MACE-MPA-0 (machine-learned potential) run on Sc4Ga3Ge (Pmm2), neutral Sc vacancy (next to 6 Ga and 1 Ge), 32-atom cell, from the pure elements finished: ΔE_f = 2.82 eV
DFT-r2SCAN run on ordered Cd0.4Zn0.6Te (No. 160), As substituting for Te (site 4 of 5), 1 out of 20 finished: lattice constant a = 4.407 Å, length of lattice vector c = 54.83 Å, mean distance between the dopant and its 4 nearest neighbours = 2.434 Å, volume change per atom = -1.380 %
SG4 run on modified-fluorite RuO2, Pt substituting for Ru, 1 out of 8 finished: substitution energy E_sub = 1.48 eV
DFT-PBEsol run on BaCu2Al3 (No. 191), neutral antisite Cu on the Al sublattice, 36 atoms per supercell, pure elements as reference finished: ΔE_f = 0.59 eV